Computed values

We ran r2SCAN on r2SCAN+rVV10 geometries on a surface Ru atom (bonded to 9 Ru, and to O of the adsorbate; level with the adsorbate-free surface's top heavy atom) beside intact adsorbed iPrOH on pristine ruthenium (0001) substrate (adsorption density 0.99 nm⁻²) and found that its Bader effective charge of ruthenium in the ground state is 0.11 e and its Bader charge on Ru in the core-hole state, including the charge of the hole is -0.17 e.
When RuCp2 adsorbed on amorphous SiO2 with 4.1 OH per nm² (coverage 0.69 per nm², intact) is calculated with rev-vdW-DF2//r2SCAN+rVV10 (remark: the same calculation in r2SCAN+rVV10 missed its lab check; one small patch, and a learned potential made the glass; the surface is metastable, as it has a lower form), the E_slab+ads − E_slab − E_ads,free is -0.90 eV.
We ran optB88-vdW//rev-vdW-DF2 on *SiCl3 → *SiCl2 + *Cl on Mo3Si(110) (Si-terminated) (remark: not checked against measurements) and found that its ΔE_rxn (species adsorbed separately) is 0.14 eV.
When interstitial O at the 1/2⟨110⟩ 60° dislocation in Ir (Fm-3m) (Burgers vector 1/2⟨110⟩, line along ⟨110⟩, glide plane (111), one defect per 8.1 Å of line) is calculated with PBEsol, the dNN(O) at the dislocation core is 1.98 Å, the Löwdin charge on O at the dislocation core is -0.63 e, the lowest-energy site to core center distance is 3.5 Å and the ΔV/V (Voronoi) of its most favorable site in the clean core is 5.3 %.
We ran PBE0-D4//rev-vdW-DF2 on solid C5H10Si (SMILES C#C[Si](C)(C)C) (molecular solid, SG P21, 6 f.u./primitive cell) (remark: the same calculation in rev-vdW-DF2 missed its lab check on differences between like compounds; melting and decomposition are ignored) and found that its common logarithm of the equilibrium vapor pressure in Pa at -100 °C is -0.6, its common logarithm of the equilibrium vapor pressure in Pa at -50 °C is 2.6, its common logarithm of the equilibrium vapor pressure in Pa at 0 °C is 4.7, its common logarithm of the equilibrium vapor pressure in Pa at 25 °C is 5.4 and its equilibrium sublimation temperature at p = 1 Torr is 213 K.
We ran r2SCAN on an extra Ge atom in amorphous Al2O3 (charge +2, mean over cells' lowest sites) (remark: this method missed its lab check; a learned potential made the glass) and found that its minimum interatomic distance to Ge is 1.86 Å.
When an O atom (bonded to C, and to 2 W of the surface; one of 2 alike) of intact adsorbed Mo(CO)6 on bare W(110) (coverage 0.88 per nm²) is calculated with RPBE ΔSCF on r2SCAN+rVV10 geometries (remark: not checked against measurements; at best metastable, as a reacted form is lower), the shift in oxygen 1s binding energy, referred to the vacuum level by adding the adsorbate-free surface's work function, from that of oxygen bonded to carbon in molybdenum hexacarbonyl vapor is -3.47 eV.
We ran r2SCAN ΔSCF on r2SCAN+rVV10 geometries on a Cl atom (bonded to Al and 2 Ru of the surface; one of 2 alike) of reacted PCl3 (split into P (on Al and Ru) and 3 × Cl (on Al and Ru)) on bare RuAl(110) (coverage 1.00 per nm²) (remark: its lab check passed, but had no case like this; other products may be lower) and found that its BE(Cl 2p3/2) relative to the Fermi edge with single-line experimental calibration is 198.80 eV.
When the gas-phase dissociation TiBr2⁻ → TiBr + Br⁻ is calculated with ωB97M-V//ωB97X-D3(BJ) (remark: not checked against measurements; a ground state's spin is unsure), the ΔE_diss(0 K) is 2.47 eV.
When the Cu adatom on Al/Cu-terminated C2/m CuAl(20-1) (ideal cut, cell with β = 125°) is calculated with PBEsol + transition-state theory with r2SCAN vibrations (remark: the same calculation in r2SCAN missed its lab check on pure metals' adatoms; a lower form of the defect may exist; another, rearranged cut of this plane is lower; this ideal face wouldn't be stable in equilibrium), the log10 of the defect diffusivity along [0-10] in cm²/s at 300 °C is -11.4, the log₁₀ δD (surface mass transport, cm³/s, 100 °C, along [0-10], stoichiometric) is -27.7, the log₁₀ δD (surface mass transport, cm³/s, 300 °C, along [0-10], stoichiometric) is -21.5 and the log₁₀ δD (surface mass transport, cm³/s, 400 °C, along [0-10], stoichiometric) is -19.8.
When an O atom (bonded to 2 Ga and 1 Zn; 2.79 Å from the defect) at interstitial H (charge -1; as H on metal; nearest metals Ga at 1.6 Å, Ga at 2.3 Å, In at 2.5 Å, Ga at 3.0 Å and Ga at 3.2 Å) in amorphous InGaZnO4 (cooled at 270 K/ps) is calculated with r2SCAN (remark: such values missed their lab check; a learned potential made the glass; usually not the lowest form at this charge), the oxygen-17 quadrupolar coupling C_Q is 5.52 MHz and the electric-field-gradient (EFG) asymmetry η is 0.55.
When gaseous TiOBr2 (name: dibromooxotitanium) is calculated with ωB97M-V//ωB97X-D3(BJ), the Ti 3d character of the excess-electron orbital in the relaxed anion is 80 %, the Ti 4s character of the excess-electron orbital in the relaxed anion is 13 % and the rms radius of the added electron's orbital at the anion equilibrium geometry is 1.3 Å.
We ran ωB97M-V without VV10//ωB97X-D3(BJ) on gaseous VO(OiPr)2 (name: diisopropoxooxovanadium) (remark: not checked against measurements) and found that its static electronic polarizability (αxx + αyy + αzz)/3 is 18.1 Å3.
We ran r2SCAN on Ni at the Σ5 (210)[001] symmetric tilt grain boundary in fcc Rh (most stable site, one solute atom per 0.81 nm²) and found that its shortest Ni-Rh distance from the solute is 2.33 Å, its Bader charge on the Ni solute atom is 0.21 e, its on-site moment of the Ni solute by Hirshfeld population analysis is 0.76 μB and its volume of the Voronoi polyhedron around the Ni solute is 13.7 Å3.
When Sb on Al's site in alpha-Al2O3 (R-3c) (charge -3, spin 1/2, about C1 symmetry, nucleus: O with 3 Al at 1.77 to 1.92 Å and 1 Sb at 2.12 Å, 2.12 Å from the atom with the most spin) is calculated with r2SCAN on HSE06 geometries (remark: this charge is never the stable one), the ¹⁷O quadrupole coupling constant is -2.05 MHz and the net spin within the atom's Voronoi cell is 0.050 electrons.
We ran ωB97X-D3(BJ) on gaseous YCl3(CO)⁻ (doublet, anion of: carbonyltrichloroyttrium) and found that its center-to-ligand d_min(Y–Cl) is 2.505 Å, its longest centre–ligand distance r_max(Y–Cl) is 2.518 Å, its Y-C internuclear distance is 2.354 Å, its smallest C–Y–Cl bond angle is 105 deg, its largest C–Y–Cl bond angle is 111 deg and its minimum bond angle θ(Cl–Y–Cl) is 108 deg.
We ran ωB97M-V/SMD//B3LYP-D4 with no outer waters on aqueous [SiO(OH)3]⁻ (tetrahedral, singlet) and found that its Wiberg bond index for Si–O(oxido) is 1.11, its smallest WBI between Si and coordinated OH⁻ is 0.66 and its highest Wiberg bond index (WBI) between Si and a hydroxide ligand is 0.67.
We ran r2SCAN+rVV10 on w-AlN:In with In at 25% of cation sites (zero stress, one Al36In12N48 special quasirandom structure (SQS)) and found that its static k value perpendicular to the c-axis at fixed strain is 8.75 and its clamped static relative permittivity along the c axis is 10.15.
We ran PBE0-D3(BJ)/SMD//B3LYP-D4 on the wet-etch step in which aqueous HF2⁻ cleaves Si(OH)3-H at the Si-H bond (explicit solvation by 3 further H2O, 1 mol dm⁻³ etchant, by an associative mechanism) (remark: this method missed its lab check) and found that its largest free energy barrier at 25 °C measured from the reactants or any preceding minimum is 54.3 kJ mol⁻¹ and its log10 k (Eyring, per bond, k in s⁻¹, 25 °C, 1 M etchant) is 3.3.
When the gas-phase dissociative electron attachment e⁻ + SnMeF → SnF + CH3⁻ is calculated with r2SCAN-D4//ωB97X-D3(BJ) (remark: not checked against measurements), the 0 K thermochemical threshold energy is 2.36 eV.
When the gas-phase dissociative electron attachment e⁻ + EtC≡CEt → CH3CHCCCH2CH3⁻ + H (parent molecule: 3-hexyne) is calculated with ωB97M-V//ωB97X-D3(BJ) (remark: not checked against measurements), the 0 K thermochemical threshold energy is 3.09 eV.
When the Ga(SiH3)2⁺ + SiH3 + 2e⁻ channel in electron ionization of gas-phase Ga(SiH3)3 is calculated with r2SCAN-D4//ωB97X-D3(BJ) (remark: not checked against measurements), the 0 K thermochemical threshold energy is 9.02 eV.
When the reaction N-H* + B2H6 → N-B2H5* + H2 (first ligand exchange) on β-Si3N4(0001) terminated with 6.0 NH2 and 6.0 NH groups per nm² (1.50 nm² surface cell) is calculated with ωB97M-V//r2SCAN+rVV10 (remark: not checked against measurements), the precursor-state adsorption energy before reaction (negative = bound) is -0.35 eV and the reaction energy ΔE, separated reactants → separated products, at the most favorable site found is -1.29 eV.
We ran LDA on a perovskite cell of 8 SrTiO3 units with co-substitution of 6 Sr by La and 6 Ti by Al (one quasi-random cell, stress-free, space group Ama2, pseudocubic axes a ≤ b ≤ c, single domain at 0 K and fixed strain) (remark: not checked against measurements; omits the quantum motion that keeps real SrTiO3 non-polar) and found that its secant permittivity along a between ±1 MV/cm is 33.3, its Pa(1 MV/cm) − Pa(0) is 2.86 μC/cm² and its energy-storage density W at E = 1 MV/cm (E ∥ a) is 1.43 J/cm³.
When the Mg–Nb pair (neutral atoms, isolated) (vs. Ecm, classical scattering on the repulsive part of V(r), lowest state found) is calculated with scalar-relativistic LDA (remark: not checked against measurements), the cross section for momentum transfer at an energy of 100 eV is 3.65 Å², the cross section for momentum transfer at an energy of 300 eV is 2.04 Å², the cross section for momentum transfer at an energy of 1000 eV is 0.993 Å² and the cross section for momentum transfer at an energy of 3000 eV is 0.466 Å².
We ran r2SCAN on an O atom (bonded to 3 Zn; 2.98 Å from the defect) at an O vacancy (charge +2; the missing O was bonded to 4 Zn; nearest metals Zn at 2.1 Å, Zn at 2.3 Å, Zn at 2.3 Å, Zn at 2.4 Å and Zn at 2.9 Å) in amorphous oxide of Ga and Zn in the atomic ratio 1:5 (remark: not checked against measurements; a learned potential made the glass; without the cell's charged background, about 0.2 eV higher per unit of positive charge; with the core hole its sign may differ) and found that its initial-state O 1s binding energy relative to the average for oxygen in the defect-free film is -0.13 eV and its initial-state O 1s core-level binding energy shift relative to the same atom in the defect-free structure is 0.08 eV.
We ran r2SCAN+rVV10 on a 6-atom Ru cluster on bare MgO(100) (lowest flat-lying form) (remark: the flat form isn't level) and found that its shortest Ru-Ru distance in the cluster is 2.23 Å, its shortest interatomic distance to O in the surface is 2.07 Å, its cluster net charge from Bader analysis is -0.67 e, its ms of the cluster (Hirshfeld, net) is 1.6 μB and its adhesion energy relative to the free cluster frozen in its supported geometry (positive = bound) is 5.20 eV.
We ran ωB97X-D3(BJ) on gaseous SiF2ClI⁻ (doublet, anion of: chlorodifluoroiodosilane) and found that its net atomic charge of silicon in the Hirshfeld scheme is 0.23 e, its Hirshfeld charge q(F) per atom is -0.24 e, its net atomic charge of chlorine in the Hirshfeld scheme is -0.32 e, its net atomic charge of iodine in the Hirshfeld scheme is -0.42 e, its Hirshfeld Nα − Nβ for the Si atom is 0.49 and its Hirshfeld ρs per F atom is 0.02.
When the reaction SiFCH3* → CH3* + SiF* on Si-terminated C49-TiSi2(021) (axes a < c < b) is calculated with optB88-vdW//rev-vdW-DF2 (remark: not checked against measurements), the ΔE_rxn (species adsorbed separately) is -0.30 eV.
We ran r2SCAN on Au (Fm-3m, #225) (shear plane (110), shear direction [001], remaining stresses zero) and found that its ΔV/V0 at shear strain γ = 1.4% is 0.0 %, its ΔV/V0 at shear strain γ = 3.5% is 0.1 % and its ΔV/V0 at shear strain γ = 7% is 0.4 %.
When Sb on P's site at the intrinsic stacking fault on (111) in AlP (F-43m) (charge 0) is calculated with r2SCAN (VASP) (remark: not checked against measurements), the ΔE_seg (site adjacent to the fault plane, nearest position, negative = segregation favored) is -0.023 eV.
When an O atom (bonded to 2 Ga and 1 Zn; 2.91 Å from the defect) (the lower in coupling of 2 such) at an O vacancy (charge 0; the missing O was bonded to 3 Ga; nearest metals Ga at 1.6 Å, Ga at 1.7 Å, Ga at 2.4 Å, Ga at 2.8 Å and Zn at 3.1 Å) in amorphous oxide of Ga and Zn in the atomic ratio 2:1 is calculated with r2SCAN (remark: such values missed their lab check; a learned potential made the glass; includes a lasting rearrangement of the glass), the oxygen-17 quadrupolar coupling C_Q is 4.92 MHz and the electric-field-gradient (EFG) asymmetry η is 0.84.